First-principles data

(001) La2 Ni3 surface [Cmce], top layer Ni, then La and, on the other side, top layer La, then 2 Ni by r2SCAN → surface energy averaged over both terminations 1.19 J m-2, half the trace of the mean surface stress tensor (tensile positive) 1.8 N/m
(100) D03 Ta3W surface, top layer 2 Ta, then TaW and, on the other side, top layer TaW, then 2 Ta by r2SCAN → surface energy averaged over both terminations 3.16 J m-2, half the trace of the mean surface stress tensor (tensile positive) 0.6 N/m
(001) Pr2 Tl1 surface [Pmmn], top layer PrTl, then PrTl and, on the other side, top layer 2 Pr, then Pr by r2SCAN → surface energy averaged over both terminations 0.97 J m-2, half the trace of the mean surface stress tensor (tensile positive) 0.7 N/m
(101) ordered Ge0.25Si0.75 surface [P-4m2], top layer GeSi, then 2 Si and, on the other side, top layer 2 Si, then GeSi by r2SCAN → surface energy averaged over both terminations 1.47 J m-2, half the trace of the mean surface stress tensor (tensile positive) 1.0 N/m
Ir4Ge5 [P-4c2], (104) surface, ending in Ge over Ge and Ge and, on the other side, ending in 2 Ge over Ge by r2SCAN → surface energy averaged over both terminations 1.47 J m-2, half the trace of the mean surface stress tensor (tensile positive) 1.0 N/m
(100) ordered In0.5Ga0.5N surface [Pmc2_1], top layer GaN, then InN and, on the other side, top layer InN, then GaN by r2SCAN → surface energy averaged over both terminations 1.61 J m-2, half the trace of the mean surface stress tensor (tensile positive) -0.4 N/m
(100) B2 Ge1 Ir5 Mg2 surface [P4/mbm], top layer B, then Ir and, on the other side, top layer Mg, then Ir by r2SCAN → surface energy averaged over both terminations 2.17 J m-2, half the trace of the mean surface stress tensor (tensile positive) 1.9 N/m
(001) Ag2 Ba6 N1 surface [P2_1/c], top layer 2 Ba, then N, 2 Ba, Ba, 2 Ag, Ba and 2 Ba and, on the other side, top layer Ba, then 2 Ag by r2SCAN → surface energy averaged over both terminations 0.38 J m-2, half the trace of the mean surface stress tensor (tensile positive) 0.2 N/m